rev-vdW-DF2 gives dissociation of adsorbed SiH2I into SiH2* and I* on Si-terminated Mo3Si(110) a Si–I distance in the transition state, breaking bond of 3.28 Å, an abs(ν_imag) at the TS, rigid slab of 91 cm^-1, a net Bader charge of the adsorbate at the transition state of -0.31 e and a ZPE correction to the forward barrier of -0.02 eV.

r2SCAN+rVV10 predicts that a surface O atom (bonded to H and 3 Hf; 2.5 Å below the adsorbate-free surface's top heavy atom) beside reacted MeSO3H (split into CH3O3S (on Hf) and H (on O)) on non-crystalline HfO2 carrying 6.7 OH per nm² of surface (θ = 0.84 nm⁻²) (remark: one small patch, and a learned potential made the glass; other products may be lower) has a d_O-H of 0.97 Å, a minimum O–Hf bond length of 2.30 Å and a distance from O to its farthest bonded Hf neighbor of 2.46 Å.

GGA-PBEsol predicts that Al2O3 (space group R-3c) (corundum-type, uniaxial strain ⊥ (10-10), laterally clamped) (remark: not checked against measurements) has an ideal strength with lateral strains fixed at zero (first peak in true stress) of 36.8 GPa and an engineering strain corresponding to the ideal tensile strength of 13.8 %.

r2SCAN-D4//ωB97X-D3(BJ) predicts that the gas-phase dissociative ionization e⁻ + ZnMe(OSiMe3) → Zn(OSiMe3) + CH3⁺ + 2 e⁻ (remark: not checked against measurements) has a reaction threshold energy from thermochemistry at 0 K of 13.22 eV.

ωB97M-V/C-PCM//B3LYP-D4 gives the aqueous cleavage of the Si-N bond of SiH3-NHSiH3 (a cluster model of hydrogen-rich nitride or polysilazane) by F⁻ (1 M etchant, 3 more waters treated explicitly, associative channel) (remark: this method missed its lab check; rough, as its top isn't a saddle; ωB97M-V's Si-N barriers are far below those from measured etch rates) a Gibbs energy of activation at 25 °C taken as the largest increase from the reactants or any preceding minimum of 77.0 kJ mol⁻¹ and a common logarithm of the transition-state theory (TST) rate per bond per second in 1 molar etchant at 25 °C of -0.7.

binary-encounter-Bethe (BEB) theory on Hartree-Fock orbitals with an ωB97M-V threshold gives gaseous Se(OH)(OiPr) (name: hydroxo(isopropoxo)selenium) (remark: not checked against measurements) a rate coefficient for ionization by electron impact (Maxwell–Boltzmann distribution, k_BT_e = 2 eV) of 4e-16 m³/s, a rate coefficient for ionization by electron impact (Maxwell–Boltzmann distribution, k_BT_e = 3 eV) of 2.8e-15 m³/s, a rate coefficient for ionization by electron impact (Maxwell–Boltzmann distribution, k_BT_e = 5 eV) of 1.8e-14 m³/s and a rate coefficient for ionization by electron impact (Maxwell–Boltzmann distribution, k_BT_e = 10 eV) of 9.4e-14 m³/s.

r2SCAN+rVV10 gives Hf0.5Zr0.5O2:(Y,F) in the polar Pca2₁ phase, 6.25% cation-site Y and 3.12% anion-site F (unstressed, disorder represented by a single Hf15Zr15Y2O62F2 quasirandom cell) (remark: not checked against measurements) a calculated electronic band gap (counting any defect levels) of 4.58 eV.

RPBE on rescaled r2SCAN geometries predicts that a free-standing 2.37 nm thick (111) film of Ag (space group Fm-3m) (10 atomic layers) has a DOS at EF of 0.289 states/(eV atom).